According to DFT (PBEsol), a sodium-on-strontium substitution (NaSr) in Ga<sub>10</sub>PdSr<sub>2</sub> (I4/mmm) (1 in 4) (remark: doubtful: it relaxed to a cell whose proportions differ from the given one's by over 8%) has a density of states within about 0.4 eV of the Fermi energy of 0.286 states/eV per atom. According to r2SCAN meta-GGA, a neutral molybdenum vacancy (VMo) (site 2 of 2) in MoTaCN (P3m1) (32-atom cell) has a density of states within about 0.4 eV of the Fermi energy of 0.354 states/eV per atom. According to WC, MnTe<sub>4</sub> (P4/mcc) (remark: not the ground state) has a density of states within about 0.4 eV of the Fermi energy of 0.622 states/eV per atom, a spin polarization P close to the Fermi level of 40.72 % and a max. atomic spin moment m<sub>s</sub> of 2.986 μ_B. According to DFT (PBEsol), BiCu<sub>6</sub>O<sub>8</sub> (Fm-3m) has a density of states within about 0.4 eV of the Fermi energy of 0.561 states/eV per atom.